Calculated properties

Q: What does r2SCAN+rVV10 with HSE06 band edges give for interstitial copper (Cu_i) in BiSbTe3 [#10] (chemically ordered alloy, elemental reservoirs (Δμi = 0 for all species)) (remark: an unsure finite-size correction; a lower state may be missing; not checked against measurements)?
A: The defect formation energy E^f for a mid-gap Fermi level is 0.55 eV and the preferred defect charge q with the electron chemical potential at mid-gap is 1 e.

Q: What does DFT-HSE06 give for P on O's site in alpha-NbO2 [I41/a] (on the 16f site with 3 Nb neighbours at a mean 2.04 Å, with the pure elements as reservoirs) (remark: a lower state may be missing; not checked against measurements)?
A: The defect formation energy E^f for a mid-gap Fermi level is 6.05 eV, the preferred defect charge q with the electron chemical potential at mid-gap is 1 e, the energy of formation for net charge +1 with the electron chemical potential at the VBM is 5.30 eV and the energy of formation for net charge -1 with the electron chemical potential at the VBM is 7.45 eV.